Simulation summary

| crystal | symmetry | case | functional | remark | largest lasting moment of a d shell in the paramagnet [μB] | largest instantaneous moment of a d shell [μB] |
|---|---|---|---|---|---|---|
| MnCdSe2 | P-3m1 | 3 + 3 superlattice | PBEsol+DMFT | not the ground state | 4.725 | 4.754 |